With HSE06, we obtain for Zn_Bi in Bi2Si3O9 (P6_3/m, No. 176) (1 in 4) (remark: doubtful: it includes the strain energy of another functional's geometry) an energy of substitution of 3.05 eV.
With LDA, we obtain for I_Te (site 1 of 4) in ordered GeS0.25Te0.75 (Cm, No. 8) (1 in 12) an energy of substitution of 0.21 eV.
With r2SCAN, we obtain for Si substituting for Ga (site 2 of 5) in InGa5N5As (Cm) (1 in 15) an energy of substitution of 0.11 eV.
With MACE-MPA-0 (machine-learned potential), we obtain for As_O in cubic strontium titanium trioxide (1 in 24) (remark: doubtful: the cell's symmetry or starting geometry may have kept it from a lower structure) an energy of substitution of 8.59 eV.
Calculations on Sr substituting for Ba in Ba3Au4Al4 (I-42m) (1 in 9) with r2SCAN (remark: doubtful: it includes the strain energy of another functional's geometry) yield an energy of substitution of -0.15 eV.
With PBEsol, we obtain for Mn substituting for Cu in Mg4AuCu (I422) (1 in 4) an energy of substitution of 1.22 eV.
With OFR2, we obtain for Au substituting for Pd (site 1 of 3) in Sr2Pd4ZnP3 (C222) (1 in 12) (remark: doubtful: it includes the strain energy of another functional's geometry) an energy of substitution of 0.72 eV.
With r2SCAN+rVV10, we obtain for Sb_Ge in YMnGeO5 (P-1, No. 2) (1 in 4) (remark: doubtful: it includes the strain energy of another functional's geometry) an energy of substitution of 2.57 eV.